First-principles data

At the DFT-HSE06 level, an O vacancy near the interface of orthorhombic HfO2(100) on amorphous SiO2 (3.0 Å from interface 1 in a-SiO2, coordinated by 2 Si) (remark: one site in one model; this method missed its lab check) shows a trap level Et(+2/0) referenced to EV of orthorhombic HfO2 of 2.29 eV, an ε(+2/0) below the CBM of orthorhombic HfO2 of 3.74 eV, a (+2/0) charge transition level above the VBM of amorphous SiO2 of 2.80 eV and an energy from the +2/0 transition level up to the amorphous SiO2 CBM of 4.67 eV.